DFT results

With DFT-PBE, we obtain for Mg₃Zn₂O₅ (C2/m, #12) a conduction-band effective mass of 0.30 m_0. Calculations on SiGeC14 (Imm2) with GFN1-xTB (tight binding) yield a conduction-band effective mass of 0.67 m_0. Calculations on a sheet of W2S3Se (Cm) (1 layer) with DFT (LDA) (remark: doubtful) yield a conduction-band effective mass of 0.43 m_0. Calculations on HfSn₂S₆ (C2/m, #12) with PBE+D3(BJ) yield a conduction-band effective mass of 0.71 m_0. Calculations on Zr₃Si₃N₈ (Pm, #6) with DFT (LDA) (remark: doubtful) yield a conduction-band effective mass of 1.07 m_0. Calculations on Be₂CdZnTe₃Se (Cm, #8) with DFT-PBEsol yield a conduction-band effective mass of 0.18 m_0. With PBE+D3(BJ), we obtain for InAlO3 (Cm) a conduction-band effective mass of 0.27 m_0. With DFT-PBE, we obtain for HfSiC2 (P3m1) a conduction-band effective mass of 0.78 m_0.